DFT results

HSE06 on r2SCAN geometries run on a-InGaZnO4 (cooling rate 3 K/ps), Zn atom (bonded to 4 O at 1.92 to 1.98 Å), quenched sample no. 1, free of defects (remark: such values missed their lab check; a learned potential made the glass) finished: quadrupole coupling C_Q of ⁶⁷Zn = -16.5 MHz